Simulation summary

formula & symmetry & method & remark & energy of mixing from Hf3Pb and Pt3Pb in the Pm-3m structure [meV/atom] \\
\hline
Hf1 Pb2 Pt5 & I4/mmm, tetragonal & r2SCAN meta-GGA & doubtful: the cell and its end members may not have kept one structure & -191.1 \\
Hf2 Pb1 Pt1 & P4/mmm, tetragonal & DFT-LDA & doubtful: it includes the strain energy of another functional's geometry & -323.9 \\